DFT results

With r²SCAN, we obtain for sodium molybdenum oxide (Na$_2$Mo$_5$O$_{16}$) (Fmm2, orthorhombic) a theoretical bandgap of 2.05 eV.